First-principles data

We ran r2SCAN-D4//ωB97X-D3(BJ) on the gas-phase dissociative electron attachment e⁻ + YCl2(NHtBu) → YCl2⁻ + NHtBu (remark: not checked against measurements) and found that its thermochemical threshold at 0 K is 2.75 eV.
When the gas-phase ion-pair formation e⁻ + SeH(hmds) → Se(hmds)⁺ + H⁻ + e⁻ (hmds: bis(trimethylsilyl)amido) is calculated with ωB97M-V//ωB97X-D3(BJ) (remark: not checked against measurements; a ground state's spin is unsure), the thermochemical threshold at 0 K is 9.46 eV.